First-principles data

LAK predicts that orthorhombic PtNi3Ga4 in No. 65 has a calculated band gap of 0.0 eV. rev-vdW-DF2 gives orthorhombic Al2B2N3As in No. 25 a CBM effective mass of 0.33 m_e. DFT (r2SCAN) predicts that monoclinic TaW3GeSi7 in No. 8 (under uniaxial strain of +1.5% in the [010] direction) has a strain energy of 2.594 meV/atom and a uniaxial stress (tension positive) of 4.112 GPa. DFT-PBE predicts that rhombohedral KLiNb2O6 in No. 146 has a CBM effective mass of 1.01 m_e.